Calculated properties

Q: What does r2SCAN give for Sc₆SbAs₂Se₃ (space group C2/m, No. 12)?
A: The stiffness coefficient c44 is 77.3 GPa, the stiffness coefficient c55 is 46.5 GPa, the stiffness coefficient c66 is 44.3 GPa, the stiffness coefficient c15 is 14.0 GPa, the stiffness coefficient c25 is -7.0 GPa and the stiffness coefficient c35 is -5.3 GPa.

Q: What does r2SCAN give for Ni₂FeSi (space group P4/mmm, No. 123)?
A: The D(EF) is 0.35 per eV per atom.

Q: What does r2SCAN+rVV10 give for Cs₃Ag₂CaCl₉ (space group P-3m1, No. 164)?
A: The cell volume per atom is 28.0 Å3/atom.

Q: What does r2SCAN give for CaNi₆As₄ (space group P-6m2, No. 187)?
A: The shear modulus of elasticity is 55.2 GPa, the modulus of elasticity in tension is 147 GPa, the Poisson ratio (ν) is 0.33, the ρ is 7.64 g/cm3, the bulk modulus is 147 GPa and the A^U is 0.02.

Task: estimate the HSE06 result for Hf2TiS4 (space group C2/m).
Answer: calculated bandgap 0.00 eV

Q: What does r2SCAN shifted to the HSE06 gap give for CaCrNpO₆ (space group C2/c, No. 15)?
A: The long-wavelength index of refraction is 2.18, the optical dielectric constant is 4.77, the real part of the complex refractive index at 589 nm is 2.30, the birefringence in the long-wavelength limit is 0.339, the birefringence value (Δn) at λ = 589 nm is 0.406 and the direct absorption onset at α = 1 μm⁻¹ is 2.60 eV.

Q: What does r2SCAN give for Pd₆Al₅ (space group Immm, No. 71)?
A: The resistivity–mean free path product along the worst axis is 13.9 ×10⁻¹⁶ Ω m².

Q: What does r2SCAN give for Sr₅Si₂N₆ (space group C2/m, No. 12)?
A: The stiffness coefficient c46 is -5.8 GPa.

Task: estimate the r2SCAN result for Sr3In4Al2 (space group C2/m).
Answer: cell volume per atom 29.2 Å3/atom

Task: estimate the r2SCAN + SOC result for Rb₂HfS₄ (space group Pbca, No. 61).
Answer: r2SCAN Eg w/ SOC 2.42 eV

Task: estimate the r2SCAN result for Hf2In2C (space group R-3m).
Answer: calculated bandgap 0.00 eV

Q: What does r2SCAN give for Rh2CrSn (space group P4/mmm)?
A: The formation energy from the elements is -0.34 eV/atom.